Calculations on CH3C(O)CHC(CH2)O* → CH3C(CH)O* + CH2CO* on Si-terminated RhSi(011) (MnP-type, b < a < c) with RPBE//rev-vdW-DF2 (remark: not checked against measurements) yield a ΔE of reaction with adsorbates at infinite separation of 0.26 eV.
Calculations on the reaction MoO2Cl* → MoOCl* + O* on Si-terminated hexagonal MoSi2(10-11) with rev-vdW-DF2 (remark: this method puts whole depositions too far uphill) yield a ΔE of reaction with adsorbates at infinite separation of -0.03 eV.
With optB88-vdW//rev-vdW-DF2, we obtain for the elementary step Al(N(CH3)2)2* + TaBr5* → Al(N(CH3)2)2Br* + TaBr4* over Al3Ta(110) with Al termination (remark: this method puts whole depositions too far uphill) a ΔE of reaction with adsorbates at infinite separation of -1.78 eV.
Calculations on the surface reaction BBr(ads) → B(ads) + Br(ads) on W(110) with r²SCAN+rVV10//rev-vdW-DF2 (remark: not checked against measurements) yield a ΔE of reaction with adsorbates at infinite separation of -0.97 eV.
Calculations on scission of AlH2Cl* into AlH2* and Cl* on γ-TiAl(110) terminated by Al with RPBE//rev-vdW-DF2 (remark: this method puts whole depositions too far uphill; a bond is so stretched that an adsorbate may be little more than its pieces) yield a ΔE of reaction with adsorbates at infinite separation of 0.44 eV.
Calculations on the etch step *Al + *NH2 + HF(g) → *Al-F + NH3(g) (HF turning NH2 into NH3) on (0001) surface of AlN with 3/4 of the first-layer aluminum atoms bonded to NH2 and 1/4 to NH3 (simulation cell of 1.00 nm²) with r²SCAN+rVV10 (remark: not checked against measurements; the polar slab has an unscreened field) yield a net energy change from isolated reactants to isolated products of -1.65 eV, a ΔE_r for the most favorable site identified (isolated reactants → isolated products) of -1.71 eV and an energy of the adsorbed products relative to the separated reactants of -0.52 eV.
Calculations on the reaction C2H4* → 2 CH2* on Si-terminated C54-TiSi2(111) with r²SCAN+rVV10//rev-vdW-DF2 (remark: not checked against measurements) yield a ΔE of reaction with adsorbates at infinite separation of 0.29 eV.
With PBE0-D3(BJ) on r²SCAN+rVV10 geometries, we obtain for the reaction Si-O + H2O → Si-OH + H-O of one molecule with one Si-O bond in densified vitreous SiO2 (lowest value found among bonds of this type) (remark: the same calculation in r2SCAN+rVV10 missed its lab check on reaction energies; the glass is a bond-switching model) an E(product) − E(empty glass) − E(free molecule) of -0.86 eV.
With optB88-vdW//rev-vdW-DF2, we obtain for the reaction Ir(EtCp)(chd)* → Ir(chd)* + (EtCp)* on Ir(111) (chd: 1,3-cyclohexadiene) (remark: this method puts whole depositions too far uphill) a ΔE of reaction with adsorbates at infinite separation of -2.75 eV.
With rev-vdW-DF2, we obtain for the reaction Ta(N(CH3)2)5* → Ta(N(CH3)2)4* + N(CH3)2* on Si-terminated TaSi2(10-12) (remark: this method puts whole depositions too far uphill) a ΔE of reaction with adsorbates at infinite separation of -2.06 eV.
Calculations on cyclo[C(CH2CH3)(SiH2)CHCHCHCH]* → EtCp* + SiH2* on Si-terminated NiSi2(111) with optB88-vdW//rev-vdW-DF2 (remark: not checked against measurements) yield a ΔE of reaction with adsorbates at infinite separation of -0.04 eV.
With r²SCAN+rVV10//rev-vdW-DF2, we obtain for the reaction cyclo[C(CHCH)CCCHCH]* → cyclo[C(CHC)CCCHCH]* + H* on Ru(10-15) (remark: not checked against measurements) a ΔE of reaction with adsorbates at infinite separation of -0.21 eV.
With RPBE//rev-vdW-DF2, we obtain for AlF3(a) → AlF2(a) + F(a) on RhAl(110)-Al/Rh (remark: this method puts whole depositions too far uphill) a ΔE of reaction with adsorbates at infinite separation of 0.50 eV.
Calculations on the reaction Ru(EtCp)* + H2 → RuH* + EtCpH on amorphous Si3N4 with 4.3 NH2 and 4.3 NH per nm², carrying the product of N-H* + Ru(EtCp)2 → N-Ru(EtCp)* + EtCpH (A = 1.16 nm² per cell) with optB88-vdW//r²SCAN+rVV10 (remark: not checked against measurements; a structure isn't fully relaxed; its edge-sharing tetrahedra may be unusually reactive; one patch of a glass that a learned potential made; the precursor's own reaction is doubtful; the slab has a lower form) yield an E(adsorbed products) − E(separated reactants) of 0.58 eV and a byproduct desorption energy, E_des of 2.65 eV.
With RPBE//rev-vdW-DF2, we obtain for C2H5(a) → C2H4(a) + H(a) on Ti5Si3(0001)-Si/Ti (remark: not checked against measurements; its magnetic state may differ from rev-vdW-DF2's; the program warned about an electronic state) a ΔE of reaction with adsorbates at infinite separation of -0.59 eV.
Calculations on Co(CO)(NO)(a) → Co(CO)(a) + NO(a), CoSi(100), Co/Si termination with r²SCAN+rVV10//rev-vdW-DF2 (remark: this method puts whole depositions too far uphill; the energy of spin polarization is rev-vdW-DF2's; the slab's lower magnetic state isn't used) yield a ΔE of reaction with adsorbates at infinite separation of 0.64 eV.